Calculated properties

When Y-doped tetragonal (P42/nmc) HfO$_2$ with Y on 18.8% of cation sites and compensating vacancies on 4.69% of O sites (σ = 0, single SQS configuration, Hf$_{26}$Y$_6$O$_{61}$) is calculated with hybrid DFT (HSE06) (remark: not checked against measurements; the tetragonal cell is distorted, and is tetragonal only on average; nearer to cubic than to tetragonal), the calculated band gap (counting any defect levels) is 5.90 eV.

We ran rev-vdW-DF2//r2SCAN+rVV10 on the reaction OH* + EtSH → SEt* + H2O (surface group's replacement) on hydroxylated hexagonal La$_2$O$_3$(0001) with a surface OH concentration of 10.0 × 10¹⁴ cm⁻² (A = 1.20 nm² per surface cell) (remark: not checked against measurements; the product isn't quite the equation's) and found that its reaction energy (from the separated reactants to the separated products) is -0.15 eV, its reaction energy (from the separated reactants to the adsorbed products, before desorption) is -0.71 eV and its desorption energy of the gaseous product is 0.56 eV.